Simulation summary

formula, symmetry, case, functional, remark, result
Ge(111) whose top-layer Ge atoms each carry one H, -, "etch step (*Ge)3Ge(OCH3) + HF(g) → (*Ge)2GeF(OCH3) + *GeH (HF breaking the Ge-Ge back bond), in-plane supercell area: 1.25 nm2", transition-state theory on ωB97M-V//r²SCAN+rVV10, r2SCAN+rVV10 missed its lab check on barriers, "log10 of the rate per vacant site in s⁻¹ for barrier crossing from the gas phase, 1 Torr and 25 °C -26.2; log10 of the rate per vacant site in s⁻¹ for barrier crossing from the gas phase, 1 Torr and 250 °C -13.6; log10 of the rate per vacant site in s⁻¹ for barrier crossing from the gas phase, 1 Torr and 600 °C -6.8; base-10 logarithm of the forward rate constant in s⁻¹ at 25 °C, with the adsorbed state as the initial state -25.0; base-10 logarithm of the forward rate constant in s⁻¹ at 250 °C, with the adsorbed state as the initial state -8.9; base-10 logarithm of the forward rate constant in s⁻¹ at 600 °C, with the adsorbed state as the initial state -0.2"
a-In-Zn-O (cation ratio In:Zn = 5:1), -, "O atom (neighbours In at 2.09 Å (which has 4 O), In at 2.13 Å (4 O), In at 2.26 Å (6 O), In at 2.34 Å (6 O); 2.61 Å from the defect) at an O vacancy (charge +2; the missing O was bonded to 3 In and 1 Zn; nearest metals Zn at 2.5 Å, In at 2.6 Å, In at 2.7 Å, In at 2.7 Å and In at 3.0 Å)", r²SCAN with a full core hole, such values missed their lab check; a learned potential made the glass, O K-edge absorption onset shift relative to the same atom without the defect -0.39 eV; O K-edge XAS centroid shift vs. the same atom in the defect-free structure -0.16 eV
"hydroxylated α-Al2O3(0001), with 15.3 bridging OH per nm²", -, "band of the antisymmetric Hf-O stretch of OH bonded to Hf (the lower in wavenumber of 2 such; one mode per cell) at the reacting site before the step O-H* + O-Hf(OH)3* → (O)2Hf(OH)2* + H2O (earlier: HfCl4 binds at O-H and loses Cl as HCl, then H2O replaces the grafted group's Cl with OH, releasing HCl (three times)), 1.4 nm² cell", PBEsol, "such values missed their lab check in r2SCAN+rVV10; less sure, as it couples to atoms that were held", band position (harmonic approximation) 527 cm-1
monoclinic zirconia, P21/c, "silicon substitutional on zirconium adjacent to a hafnium substitutional on zirconium (SiZr–HfZr), charge 0, C1 symmetry, local vibrational mode: the 3rd highest of 3", r²SCAN, the structure may be metastable in r2SCAN; may lie within the host's longitudinal optical band, fractional contribution of the defect's silicon atom to the kinetic energy of the mode 0.35; normalized kinetic energy distribution (KED) weight in the mode for a neighboring O atom 1.66 Å away from the defect's Si 0.22; normalized kinetic energy distribution (KED) weight in the mode for a neighboring O atom 1.67 Å away from the defect's Si 0.19; normalized kinetic energy distribution (KED) weight in the mode for a neighboring O atom 1.71 Å away from the defect's Si 0.13
wurtzite aluminum nitride, P63mc, "zirconium substitutional on aluminum adjacent to a sulfur substitutional on nitrogen (ZrAl–SN), charge -1, spin 1/2, about C1 symmetry, nucleus: N with 3 Al at 1.81 to 1.86 Å and 1 Zr at 2.13 Å, 2.13 Å from the atom with the most spin", HSE06, the ground state is unsure, isotropic hyperfine parameter A_iso of ¹⁴N -0.35 MHz; ¹⁴N anisotropic hyperfine constant b (A∥ = a + 2b) 2.10 MHz; ¹⁴N quadrupole coupling constant e²qQ/h -1.06 MHz; asymmetry parameter η 0.13; local spin population from Voronoi analysis 0.054 electrons; N_p↑ − N_p↓ in the atom's PAW sphere 0.015 electrons
bare Al(111) substrate, -, "ordered monolayer of the thiol C11H22S (R-SH → RS* + ½ H2, R = undec-10-enyl), 3.63 × 10¹⁴ molecules/cm², 1 per cell", BEEF-vdW on rev-vdW-DF2 geometries, not checked against measurements, bare-substrate work function 4.28 eV
hexagonal lanthanum oxide, -, "oxygen interstitial adjacent to a silicon substitutional on lanthanum (O_i–Si_La), net charge -1, at the O lattice position having 4 La atoms 2.37 to 2.45 Å away", r²SCAN, "such values missed their lab check, which had only other elements", "La 3d initial-state CLS (binding-energy scale, perfect-crystal reference) of one atom at a distance of 4.9 Å from the defect centre -0.11 eV; initial-state ΔE_B(La 3d), defective minus perfect crystal, for a single atom 6.2 Å from the defect centre (lower signed value of 2 site types there) -0.55 eV; La 3d BE(defective) − BE(pristine), initial state only, 2-atom mean for the higher-valued of 2 kinds of site at 6.2 Å from the defect centre -0.43 eV; La 3d initial-state CLS (binding-energy scale, perfect-crystal reference) of one atom at a distance of 7.4 Å from the defect centre -0.34 eV"
a-In-Ga-O (cation ratio In:Ga = 1:2), -, "O atom (bonded to 1 In and 2 Ga; 3.83 Å from the defect) at an O vacancy (charge 0; the missing O was bonded to 3 Ga; nearest metals Ga at 1.4 Å, Ga at 1.6 Å, Ga at 2.3 Å, In at 3.2 Å and In at 3.7 Å)", HSE06 on r²SCAN geometries, such values missed their lab check; a learned potential made the glass; includes a lasting rearrangement of the glass, ¹⁷O C_Q 5.41 MHz
bare monoclinic HfO2(001), -, "ordered monolayer of the carboxylic acid C13H23F3O2 (R-COOH → RCOO* + H*, R = 12,12,12-trifluorododecyl, H* on a surface anion)", BEEF-vdW on rev-vdW-DF2 geometries, "this kind of calculation missed its lab check; at one density or more, includes a rearrangement of the surface", "surface density that minimises the energy per molecule, of the two values 2.53 and 3.79 2.53 molecules/nm²"
4H-silicon carbide, -, "titanium substitutional on silicon adjacent to a sulfur substitutional on carbon (TiSi–SC), 4H polytype, charge +1, spin 1/2, on the quasi-cubic site of C and the quasi-cubic site of Si, about Cs symmetry, nucleus: Si with 4 C at 1.84 to 1.94 Å, 2.7 Å from the atom with the most spin, mean of 2 alike", DD-PBE0 on HSE06 geometries, not fully relaxed; the isotropic part lacks core polarization, ²⁹Si isotropic hyperfine coupling constant -23.5 MHz; silicon-29 dipolar hyperfine coupling constant (A∥ − A_iso)/2 -0.91 MHz
MgZnSe2, P-4m2, "interstitial As, an ordered alloy, with the pure elements as reservoirs", HSE06, a lower state may be missing; the guest may have taken a host atom's site; not checked against measurements, "defect formation energy ΔH_D,q (q = +3, E_F = E_V) 0.37 eV; defect formation energy ΔH_D,q (q = +2, E_F = E_V) 0.91 eV"
"hydroxylated α-cristobalite SiO2(101) (single silanols, 4.9 OH/nm²)", -, "band of the Hf-Cl stretch of Cl bonded to Hf (one mode per cell) at the reacting site after the step Zr-O-H* + HfCl4 → Zr-O-HfCl3* + HCl (earlier: ZrCl4 binds at O-H and loses Cl as HCl, then H2O replaces the grafted group's Cl with OH, releasing HCl (three times)), slab model with a cell area of 1.6 nm²", r²SCAN+rVV10, "not checked against measurements; the product may have lower forms; less sure, as it couples to atoms that were held", IR intensity per cell with the field normal to the surface 0.0 km/mol
transition state for H penetration into the Mo(110) surface, -, "6 H adatoms per cell (10.7 per nm²), the least tightly bound one between its lowest-energy adsorbed and absorbed (up to 2.15 Å deep) states, the rest staying on the surface", rev-vdW-DF2, the saddle leads to a state with another adatom moved, host-lattice strain energy per cell due to all H atoms 0.42 eV
gaseous SiH3(Me-amd), -, "name: (N,N'-dimethylacetamidinato)silane", G0W0@ωB97X-D3(BJ)//ωB97X-D3(BJ), -, "negative of the energy of occupied level 7 relative to vacuum, counted from the highest, degenerate levels grouped 13.7 eV; negative of the energy of occupied level 8 relative to vacuum, counted from the highest, degenerate levels grouped 14.2 eV; negative of the energy of occupied level 9 relative to vacuum, counted from the highest, degenerate levels grouped 14.6 eV; negative of the energy of occupied level 10 relative to vacuum, counted from the highest, degenerate levels grouped 14.9 eV; negative of the energy of occupied level 11 relative to vacuum, counted from the highest, degenerate levels grouped 15.9 eV; negative of the energy of occupied level 12 relative to vacuum, counted from the highest, degenerate levels grouped 16.4 eV"
a-Ga-Zn-O (cation ratio Ga:Zn = 2:1), -, "Ga atom (bonded to 4 O; 3.79 Å from the defect) at an O vacancy holding one H (charge +1; as H on metal; the missing O was bonded to 3 Ga; nearest metals Ga at 1.6 Å, Ga at 2.7 Å, Ga at 3.2 Å, Ga at 3.4 Å and Zn at 3.4 Å)", r²SCAN, "not checked against measurements; a learned potential made the glass; without the cell's charged background, about 0.2 eV higher per unit of positive charge; with the core hole its sign may differ", Ga 1s XPS binding energy shift (initial-state approximation) referenced to the mean of all Ga sites in the defect-free film 0.01 eV; change in the atom's initial-state Ga 1s binding energy on introducing the defect 0.10 eV
SiH3CH3 adsorbed on Co/Si-terminated CoSi(100) precovered with 13.7 Si per nm², -, 1.17 nm² cell, optB88-vdW//rev-vdW-DF2, the same calculation in rev-vdW-DF2 missed its lab check on clean surfaces; it may split as it lands; it binds differently on the clean surface, change in adsorption energy relative to the clean surface (positive = weaker binding) 0.70 eV